Crystal & Space group & Case & Functional & Remark & Result \\
\hline
L21 AlCo$_{2}$Mn & - & - & PBEsol+DMFT & - & largest screened d-shell local moment in the paramagnetic phase 3.237 μ_B; max. d-shell μ$_{inst}$ 3.460 μ_B \\
hexagonal VMoP & P-62m, No. 189 & - & PBEsol+DMFT & - & largest screened d-shell local moment in the paramagnetic phase 0.193 μ_B; max. d-shell μ$_{inst}$ 1.832 μ_B; QP mass enhancement 1.182 \\
tetragonal GaNiIrMg & I-4m2, No. 119 & - & PBEsol+DMFT & - & largest screened d-shell local moment in the paramagnetic phase 0.094 μ_B; max. d-shell μ$_{inst}$ 0.943 μ_B; QP mass enhancement 1.223 \\
cubic Pd$_{2}$TiMg & Fm-3m, No. 225 & - & PBEsol+DMFT & - & largest screened d-shell local moment in the paramagnetic phase 0.391 μ_B; max. d-shell μ$_{inst}$ 1.696 μ_B; QP mass enhancement 1.275 \\
monoclinic Cu$_{4}$Co & C2/m, No. 12 & - & PBEsol+DMFT & - & largest screened d-shell local moment in the paramagnetic phase 0.917 μ_B; max. d-shell μ$_{inst}$ 1.623 μ_B; QP mass enhancement 2.390 \\
tetragonal CoFeSi$_{2}$ & P4/mmm, No. 123 & - & PBEsol+DMFT & - & largest screened d-shell local moment in the paramagnetic phase 0.419 μ_B; max. d-shell μ$_{inst}$ 1.614 μ_B; QP mass enhancement 1.582 \\
cubic RhRuFeGe & F-43m, No. 216 & - & PBEsol+DMFT & - & largest screened d-shell local moment in the paramagnetic phase 2.821 μ_B; max. d-shell μ$_{inst}$ 2.967 μ_B \\
cubic Ir$_{7}$Ru & Fm-3m, No. 225 & - & PBEsol+DMFT & - & largest screened d-shell local moment in the paramagnetic phase 0.119 μ_B; max. d-shell μ$_{inst}$ 1.572 μ_B; QP mass enhancement 1.035 \\
rhombohedral NbS$_{2}$H & R3m, No. 160 & - & PBEsol+DMFT & - & largest screened d-shell local moment in the paramagnetic phase 0.000 μ_B; max. d-shell μ$_{inst}$ 1.644 μ_B \\
rhombohedral iron(III) selenide & R-3c, No. 167 & - & PBEsol+DMFT & - & largest screened d-shell local moment in the paramagnetic phase 0.460 μ_B; max. d-shell μ$_{inst}$ 1.744 μ_B; QP mass enhancement 1.543 \\
tetragonal Au$_{2}$FeSb & I4/mmm, No. 139 & - & PBEsol+DMFT & not the ground state & largest screened d-shell local moment in the paramagnetic phase 2.537 μ_B; max. d-shell μ$_{inst}$ 2.695 μ_B \\
tetragonal VTlK$_{2}$Se$_{4}$ & I-42m, No. 121 & ε_[001] = +2%, uniaxial & PBEsol+DMFT & - & largest screened d-shell local moment in the paramagnetic phase 0.046 μ_B; max. d-shell μ$_{inst}$ 1.736 μ_B \\